Zr6AuZn5 (Immm, #71) | r2SCAN meta-GGA | heat of formation: -0.3 eV/atom
VMnRu2 (Fm-3m) | r2SCAN meta-GGA | interband ε2 at 0.5 eV: 89 | interband ε2 at 0.75 eV: 37 | interband ε2 at 1 eV: 33 | interband ε2 at 1.25 eV: 37 | interband ε2 at 1.5 eV: 41 | interband ε2 at 2 eV: 41